DFT results

1. an extra Cu atom in borosilicate glass with four B to 15 Si, Fermi level at mid-gap: PBEsol on r2SCAN geometries (remark: not checked against measurements; the glass is a bond-switching model) most stable charge state 1 e
2. underdense amorphous InGaZnO$_4$ of density 5.53 g/cm³, In atom (bonded to 5 O and 1 H; to 5 O without the defect; 2.15 Å from the defect) at an O vacancy holding one H (charge -1; as H on metal; the missing O was bonded to 1 In, 1 Ga and 1 Zn; nearest metals Zn at 1.8 Å, In at 2.4 Å, Ga at 2.8 Å, In at 2.9 Å and Zn at 3.0 Å): HSE06 on r2SCAN geometries (remark: such values missed their lab check, which had only other elements; a learned potential made the glass; metals trap two of the electrons, and in HSE06 such forms are almost never as stable as charge +1; includes a lasting rearrangement of the glass) quadrupole coupling C_Q of ¹¹⁵In 184 MHz